We ran r²SCAN on Ga-doped wurtzite Al0.83Sc0.17N with Ga on 33.3% of cation sites (zero stress, single Al24Ga16Sc8N48 SQS, monodomain state) (remark: not checked against measurements) and found that its piezoelectric constant e33 is 1.51 C/m², its piezoelectric constant e31 is -0.57 C/m², its piezoelectric constant e15 is -0.29 C/m² and its piezoelectric constant e31,f of a clamped film is -1.15 C/m².

We ran HSE06 on Gd-doped wurtzite GaN with Gd on 50% of cation sites (zero stress, single Ga24Gd24N48 SQS, monodomain state) (remark: not checked against measurements) and found that its piezoelectric constant e33 is 2.20 C/m², its piezoelectric constant e31 is -0.61 C/m², its piezoelectric constant e15 is -0.17 C/m² and its piezoelectric constant e31,f of a clamped film is -2.02 C/m².

When wurtzite AlN with Zn on 16.7% of the cation sites and Hf on 16.7% of the cation sites ((0001) film at -3% biaxial strain, one quasi-random Al32Zn8Hf8N48 cell, single domain) is calculated with PBEsol (remark: not checked against measurements), the piezoelectric constant e33 is 1.45 C/m², the piezoelectric constant e31 is -0.78 C/m², the piezoelectric constant e15 is -0.56 C/m² and the piezoelectric constant e31,f of a clamped film is -1.36 C/m².

We ran PBEsol on polar o-Hf0.5Zr0.5O2 with 6.25% of the cations replaced by Ga and 1.56% of the O sites left vacant as compensation (film orientation (001), biaxial strain +2%, alloy model: one Hf15Zr15Ga2O63 SQS, domain state: single, tensor axes: 1 = long axis, 3 = P direction from the fluorite reference) (remark: not checked against measurements) and found that its piezoelectric constant e33 is -1.80 C/m², its piezoelectric constant e31 is -2.67 C/m², its piezoelectric constant e32 is -1.75 C/m², its piezoelectric constant e15 is -0.56 C/m² and its piezoelectric constant e24 is 0.72 C/m².

We ran LDA on HfO2 (polar orthorhombic, Pca2_1) with Zr on 50% of cation sites, dopants filling adjacent cation planes in turn, the planes perpendicular to the orthorhombic c axis of the polar phase (fully relaxed Hf16Zr16O64 supercell, single-domain, x_1 along the long axis and x_3 along P, with P referenced to fluorite) (remark: not checked against measurements) and found that its piezoelectric constant e33 is -1.60 C/m², its piezoelectric constant e31 is -1.23 C/m², its piezoelectric constant e32 is -1.52 C/m², its piezoelectric constant e15 is -0.17 C/m² and its piezoelectric constant e24 is 0.75 C/m².

We ran r²SCAN on polar orthorhombic (Pca2_1) HfO2, Al on 6.25% of cation sites, Si on 3.12% of cation sites, compensating O vacancies on 1.56% of O sites (at zero stress, single quasirandom Hf29Al2SiO63 supercell without domain walls, tensor axes: 1 long axis, 3 along P (P = 0 in fluorite)) (remark: not checked against measurements) and found that its piezoelectric constant e33 is -1.62 C/m², its piezoelectric constant e31 is -2.16 C/m², its piezoelectric constant e32 is -1.49 C/m², its piezoelectric constant e15 is -0.51 C/m² and its piezoelectric constant e24 is 0.86 C/m².

When Ga-doped wurtzite Al0.67Sc0.33N with Ga on 33.3% of cation sites (zero stress, single Sc16Al16Ga16N48 SQS, monodomain state) is calculated with r2SCAN+rVV10 (remark: not checked against measurements), the piezoelectric constant e33 is 2.10 C/m², the piezoelectric constant e31 is -0.65 C/m², the piezoelectric constant e15 is -0.26 C/m² and the piezoelectric constant e31,f of a clamped film is -1.86 C/m².

We ran r²SCAN on wurtzite AlN with Er on 8.33% of the cation sites (stress-free, one quasi-random Al44Er4N48 cell, single domain) (remark: not checked against measurements) and found that its piezoelectric constant e33 is 1.64 C/m², its piezoelectric constant e31 is -0.63 C/m², its piezoelectric constant e15 is -0.31 C/m² and its piezoelectric constant e31,f of a clamped film is -1.20 C/m².

When In-doped wurtzite AlN with In on 33.3% of cation sites ((0001) film, -3% epitaxial strain, one Al32In16N48 SQS supercell, single-domain state) is calculated with r²SCAN (remark: not checked against measurements), the piezoelectric constant e33 is 0.81 C/m², the piezoelectric constant e31 is -0.76 C/m², the piezoelectric constant e15 is -0.57 C/m² and the piezoelectric constant e31,f of a clamped film is -0.99 C/m².

We ran HSE06 on polar orthorhombic (Pca21) Hf0.5Zr0.5O2 with S on 6.25% of the anion sites (stress-free, one quasi-random Hf16Zr16O60S4 cell, single domain, axis 1 the long one and 3 along the polarization as counted from fluorite) (remark: not checked against measurements) and found that its piezoelectric constant e33 is -1.53 C/m², its piezoelectric constant e31 is -1.40 C/m², its piezoelectric constant e32 is -1.50 C/m², its piezoelectric constant e15 is -0.16 C/m² and its piezoelectric constant e24 is 0.66 C/m².

We ran r²SCAN on polar o-Hf0.5Zr0.5O2 with 3.12% of the cations replaced by Sr and 1.56% of the O sites left vacant as compensation (film orientation (111), biaxial strain +3%, alloy model: one Zr16Hf15SrO63 SQS, domain state: single, tensor axes: 1 = long axis, 3 = P direction from the fluorite reference) (remark: not checked against measurements; functionals disagree widely) and found that its piezoelectric constant e33 is -1.94 C/m².

When HfO2 (polar orthorhombic, Pca2_1) with La on 6.25% of cation sites and O-site vacancies of which 1.56% of O sites are compensating and 3.12% uncompensated (at zero stress, single quasirandom Hf30La2O61 supercell without domain walls, tensor axes: 1 long axis, 3 along P (P = 0 in fluorite)) is calculated with r²SCAN (remark: not checked against measurements), the piezoelectric constant e33 is -1.46 C/m², the piezoelectric constant e31 is -1.71 C/m², the piezoelectric constant e32 is -1.45 C/m², the piezoelectric constant e15 is -0.28 C/m² and the piezoelectric constant e24 is 0.58 C/m².

When polar orthorhombic (Pca21) HfO2 with Lu on 3.12% of the cation sites and Ta on 3.12% of the cation sites (stress-free, one quasi-random Hf30LuTaO64 cell, single domain, axis 1 the long one and 3 along the polarization as counted from fluorite) is calculated with LDA (remark: not checked against measurements), the piezoelectric constant e33 is -1.46 C/m², the piezoelectric constant e31 is -1.31 C/m², the piezoelectric constant e32 is -1.35 C/m², the piezoelectric constant e15 is -0.16 C/m² and the piezoelectric constant e24 is 0.72 C/m².

When polar orthorhombic (Pca21) ZrO2 with Tm on 12.5% of the cation sites and compensating vacancies on 3.12% of the O sites (stress-free, one quasi-random Zr28Tm4O62 cell, single domain, axis 1 the long one and 3 along the polarization as counted from fluorite) is calculated with LDA (remark: not checked against measurements; the polar phase is strongly distorted; functionals disagree widely), the piezoelectric constant e33 is -0.47 C/m².

When polar orthorhombic (Pca21) ZrO2 with Y on 3.12% of the cation sites and Ta on 3.12% of the cation sites (at zero stress, single quasirandom Zr30YTaO64 supercell without domain walls, tensor axes: 1 long axis, 3 along P (P = 0 in fluorite)) is calculated with PBEsol (remark: not checked against measurements), the piezoelectric constant e33 is -1.58 C/m², the piezoelectric constant e31 is -1.65 C/m², the piezoelectric constant e32 is -1.78 C/m², the piezoelectric constant e15 is -0.26 C/m² and the piezoelectric constant e24 is 0.79 C/m².

When polar orthorhombic (Pca21) ZrO2 with Gd on 6.25% of the cation sites and compensating vacancies on 1.56% of the O sites ((001) film at -1% biaxial strain, one quasi-random Zr30Gd2O63 cell, single domain, axis 1 the long one and 3 along the polarization as counted from fluorite) is calculated with PBEsol (remark: not checked against measurements; functionals disagree widely), the piezoelectric constant e33 is -0.76 C/m².